First-principles data

We ran r2SCAN+SOC on a neutral Ag vacancy (site 2 of 3) in Ca2Ag4Zn3Al (space group P-4m2) (30-atom cell, from the pure elements) (remark: doubtful: it includes the strain energy of another functional's geometry) and found that its formation energy is 0.84 eV.

When F_i^0 in RhNiF6 (space group P312, trigonal) (vs. pure elements, 24 atoms/cell) is calculated with PBEsol, the formation energy is 1.48 eV.

We ran r2SCAN on Pd_Mg^0 (8-fold site) in Pd4ZrMg3 (space group P4/mmm, tetragonal) (vs. pure elements, 32 atoms/cell) and found that its formation energy is 0.99 eV.

When a neutral Ni vacancy in Co3NiP4 (space group Pm) (32-atom cell, from the pure elements) is calculated with SOGGA (remark: doubtful: it includes the strain energy of another functional's geometry), the formation energy is 1.53 eV.

We ran PBEsol on Vac_P^0 in Al3InN3P (space group Pm, monoclinic) (vs. pure elements, 32 atoms/cell) and found that its formation energy is 2.50 eV.

We ran HSE06 on a neutral Te vacancy in BaIn2Te4 (space group I422) (28-atom cell, from the pure elements) and found that its formation energy is 1.94 eV.

When Vac_Y^0 in ZrYSe3 (space group P-1, triclinic) (vs. pure elements, 30 atoms/cell) is calculated with PET-MAD-S 1.6 (machine-learned potential), the formation energy is 3.60 eV.

When a neutral Ti-on-Hf antisite in HfTiInAl (space group P4mm) (32-atom cell, from the pure elements) is calculated with HSE06 (remark: doubtful: it includes the strain energy of another functional's geometry), the formation energy is -0.13 eV.

When Vac_Co^0 (next to 5 Co, 2 Ni and 6 Ti) in NiCo6Ti5 (space group C2/m, monoclinic) (vs. pure elements, 24 atoms/cell) is calculated with SevenNet-0 (machine-learned potential), the formation energy is 0.38 eV.

When Vac_Ag^0 (site 2 of 3) in ordered SrAg2Sn0.5Ge1.5 (space group P-4m2, tetragonal) (vs. pure elements, 30 atoms/cell) is calculated with rev-vdW-DF2 (remark: doubtful: it includes the strain energy of another functional's geometry), the formation energy is 1.04 eV.

We ran HSE06 on P_Ga^0 in ordered In0.5Ga0.5BP2 (space group Amm2, orthorhombic) (vs. pure elements, 32 atoms/cell) (remark: doubtful: it includes the strain energy of another functional's geometry) and found that its formation energy is 2.80 eV.

We ran r2SCAN+D4 on a neutral Zn vacancy in La13Zn2 (space group P-1) (30-atom cell, La-rich) and found that its formation energy is 0.54 eV.

When Vac_La^0 in LaRbS2 (space group R-3m, rhombohedral) (vs. pure elements, 28 atoms/cell) is calculated with HSE06 (remark: doubtful: it includes the strain energy of another functional's geometry), the formation energy is 11.26 eV.

We ran r2SCAN on Vac_C^0 (next to 3 Nb and 3 Ta) in ordered TiTa0.5Nb0.5C (space group P3m1, trigonal) (vs. pure elements, 48 atoms/cell) and found that its formation energy is 2.83 eV.

When Vac_Au^0 (12-fold site) in Au6CaGe2 (space group P4/mmm, tetragonal) (vs. pure elements, 36 atoms/cell) is calculated with LDA (remark: doubtful: it includes the strain energy of another functional's geometry), the formation energy is 1.00 eV.

When a neutral In-on-Pd antisite (next to 3 Hf, 3 In, 4 Pd and 1 Zr) in HfZrPd4In2 (space group P-6m2) (32-atom cell, from the pure elements) is calculated with r2SCAN, the formation energy is 0.94 eV.